Simulation summary

Y2RuIr3Si4 (P-4m2) / LDA / density of states within about 0.4 eV of the Fermi level 0.505 states/eV per atom
Cu4 In1 Mg1 (F$\bar{4}$3m, No. 216) / LDA / density of states within about 0.4 eV of the Fermi level 0.384 states/eV per atom
Bi1 Gd6 O12 (R$\bar{3}$, No. 148), neutral Cu$_\text{i}$ defect, 38-atom supercell / r2SCAN (remark: doubtful: the run may have ended in a false, metastable or unconverged electronic or spin state) / density of states within about 0.4 eV of the Fermi level 0.075 states/eV per atom / spin polarisation near the Fermi level -92.89 % / net spin moment of the cell 85 μB
ordered Si$_{0.5}$Ge$_{0.125}$Sn$_{0.375}$ (Pmm2, No. 25), neutral Si$_\text{Sn}$ defect (next to 1 Ge, 2 Si and 1 Sn), 32-atom supercell / PBEsol / density of states within about 0.4 eV of the Fermi level 0.089 states/eV per atom
Bi1 Pd12 Zn3 (P4/mmm, No. 123), Cu$_\text{Zn}$ defect (site 2 of 2), 1 out of 6 / r²SCAN+SOC / density of states within about 0.4 eV of the Fermi level 0.745 states/eV per atom
C1 Ge1 Mn3 (Pm$\bar{3}$m, No. 221), Zn$_\text{Ge}$ defect, 1 out of 7 / r2SCAN / density of states within about 0.4 eV of the Fermi level 0.481 states/eV per atom / spin polarisation near the Fermi level -41.15 % / net spin moment of the cell 73.33 μB / largest spin moment on one atom 3.338 μB
Ba1 Ge2 La1 Ru2 (P4mm, No. 99), Pt$_\text{Ru}$ defect, 1 out of 8 / PBEsol / density of states within about 0.4 eV of the Fermi level 0.652 states/eV per atom
Mo1 Ru2 Si3 Zr3 (Cm, No. 8), Ta$_\text{Zr}$ defect (site 1 of 2), 1 out of 9 / r2SCAN / density of states within about 0.4 eV of the Fermi level 0.353 states/eV per atom
Pd2 Ta1 (Immm, No. 71), Au$_\text{Pd}$ defect, 1 out of 18 / r2SCAN / density of states within about 0.4 eV of the Fermi level 0.549 states/eV per atom
Hf1 Si1 W1 (Pnma, No. 62), As$_\text{Si}$ defect, 1 out of 8 / PBEsol / density of states within about 0.4 eV of the Fermi level 0.436 states/eV per atom
ordered ScTe$_{0.5}$Se$_{0.5}$ (P$\bar{6}$m2, No. 187), neutral C$_\text{i}$ defect, 48-atom supercell / HSE12 / density of states within about 0.4 eV of the Fermi level 0.393 states/eV per atom
Ba2Ga7Sn (P-4m2), neutral Ba vacancy, 30-atom cell / HISS (remark: doubtful) / density of states within about 0.4 eV of the Fermi level 0.265 states/eV per atom
ordered Ba$_{0.5}$Sr$_{0.5}$Mg$_{2}$ (F$\bar{4}$3m, No. 216), neutral H$_\text{i}$ defect, 24-atom supercell / HSE06 / density of states within about 0.4 eV of the Fermi level 0.654 states/eV per atom
cubic Laves phase YbAl$_{2}$ / PBEsol / density of states within about 0.4 eV of the Fermi level 3.282 states/eV per atom
Au1 Cu6 Mn1 (P$\bar{6}$m2, No. 187), neutral Va$_\text{Cu}$ defect (site 1 of 2), 24-atom supercell / BEEF-vdW (remark: not the ground state) / density of states within about 0.4 eV of the Fermi level 0.441 states/eV per atom / spin polarisation near the Fermi level -30.03 % / net spin moment of the cell 11.9 μB / largest spin moment on one atom 3.834 μB
BaSrPd2Zn2 (P-3m1) / r2SCAN / density of states within about 0.4 eV of the Fermi level 0.404 states/eV per atom